{"formula": "Sr₃B₂S₆", "sg": "C2/c", "case": "sulfur vacancy defect (v_S), frac. coords [0.07, 0.2, 0.93], Wyckoff symbol 8f", "xc": "r2SCAN with HSE06 band edges", "unpaired electrons (charge +2)": 0.00, "unpaired electrons (charge +1)": 1, "unpaired electrons (charge 0)": 0.00, "unpaired electrons (charge -1)": 1}
{"formula": "L12 ZrRh₃ (100) surface", "case": "outermost layer 2 Rh, subsurface ZrRh", "xc": "r²SCAN", "work function [eV]": 4.72}
{"formula": "Al₁₇O₂₁N₃", "sg": "P1", "case": "nitrogen-on-aluminum antisite defect (N_Al), 1a site (0.74, 0.37, 0.51), most favorable growth conditions for the defect", "xc": "r2SCAN with HSE06 band edges", "remark": "further charges may be stable", "formation energy with Fermi level at valence band top (charge +1) [eV]": 5.77, "formation energy with Fermi level at valence band top (charge 0) [eV]": 6.85, "formation energy with Fermi level at valence band top (charge -1) [eV]": 10.09, "formation energy with Fermi level at valence band top (charge -2) [eV]": 13.86, "formation energy with Fermi level at valence band top (charge -3) [eV]": 17.71, "formation energy with Fermi level at valence band top (charge -4) [eV]": 23.34}
{"formula": "o-silicon diphosphide", "sg": "Pbam", "case": "substitutional oxygen impurity at the phosphorus site (O_P), at (x, y, z) = (0.17, 0.3, 0), Wyckoff 4g", "xc": "r2SCAN+rVV10 with HSE06 band edges", "zero phonon line (hole capture at charge 0) [eV]": 1.01, "relaxation energy (hole capture at charge 0) [eV]": 0.48, "mean phonon energy (hole capture at charge 0) [meV]": 26, "lower bound on the Huang Rhys factor (hole capture at charge 0)": 18.4, "classical barrier to nonradiative capture (hole capture at charge 0) [eV]": 0.15, "emission peak if radiative (hole capture at charge 0) [eV]": 0.53}
{"formula": "Y₂ScN₃ (10-10) surface", "sg": "P-3m1", "case": "outermost layer YN, subsurface ScN, from the bulk band edges", "xc": "r²SCAN", "ionization energy [eV]": 3.40}
{"formula": "Ba₂MgAs₂", "sg": "Cmc2₁", "case": "substitutional cobalt impurity at the magnesium site (Co_Mg)", "xc": "r2SCAN+rVV10 with HSE06 band edges", "transition level above valence band (+1/0) [eV]": 0.06, "transition level below conduction band (+1/0) [eV]": 1.40, "transition level above valence band (0/-1) [eV]": 0.93, "transition level below conduction band (0/-1) [eV]": 0.54}
{"formula": "heidornite (Na₂Ca₃B₅O₈(SO₄)₂(OH)₂Cl)", "case": "substitutional selenium impurity at the chlorine site (Se_Cl)", "xc": "r2SCAN with HSE06 band edges", "transition level above valence band (+3/+2) [eV]": 1.14, "transition level below conduction band (+3/+2) [eV]": 6.37, "transition level above valence band (0/-1) [eV]": 3.23, "transition level below conduction band (0/-1) [eV]": 4.28}
{"formula": "V₃Zn₂ (103) surface", "sg": "I4/mmm", "case": "outermost layer V, subsurface Zn, V and Zn", "xc": "r²SCAN", "outer atoms move out from slab middle (V) [Å]": -0.33}